First-principles data

- β-Si3N4(0001) (NH2: 6.0 nm⁻², NH: 6.0 nm⁻²), band of the umbrella of CH3 bonded to Si (2 modes per cell) at the reacting site after the step N-H* + SiMe3(NMe2) → N-SiMe2(NMe2)* + CH4, 1.5 nm² cell: r2SCAN+rVV10 (remark: such values missed their lab check in r2SCAN+rVV10; the product may have lower forms) harmonic wavenumber (intensity-weighted mean) 1261 cm-1, harmonic wavenumber with D in place of H 1000 cm-1
- monoclinic hafnium(IV) oxide, interstitial C (C_i), charge +2, C1 symmetry, local vibrational mode: the highest of 3: DFT-r2SCAN (remark: its lab check passed, but had no case like this) harmonic wavenumber 1274 cm-1, harmonic wavenumber (¹³C in place of ¹²C at the defect's C) 1243 cm-1, harmonic wavenumber (¹⁸O in place of ¹⁶O at an O 1.31 Å from the defect's C) 1255 cm-1
- H/Si(001)-(2×1) (fully covered apart from the reacting sites), band of the umbrella of SiH3 bonded to Si (mixed with the umbrella of SiH3 bonded to Ge; one mode per cell) at the reacting site after the step Si2H6(g) → SiH3* + SiH3* (at the two atoms of one dimer (bare Si and bare Ge)), 2.4 nm² cell: r2SCAN+rVV10 (remark: the product may have lower forms) harmonic wavenumber 868 cm-1, harmonic wavenumber with D in place of H 644 cm-1
- low quartz (silicon(IV) oxide), Mg–N complex (Mg_Si–N_O), charge +2, C1 symmetry, local vibrational mode: the only one, mainly a stretch of O-N: HSE06 at r2SCAN's lattice (remark: its lab check passed, but had no case like this; may lie within the host's longitudinal optical band) harmonic wavenumber 1263 cm-1
- amorphous Al2O3 with 7.2 OH/nm², band of the Al-O stretch of OH bonded to Al (mixed with the bend of OH bonded to Al; the 3rd highest in wavenumber of 3 such; one mode per cell), 1.1 nm² cell: r2SCAN+rVV10 (remark: such values missed their lab check in r2SCAN+rVV10; one small patch, and a learned potential made the glass; less sure, as it couples to atoms that were held) harmonic wavenumber 678 cm-1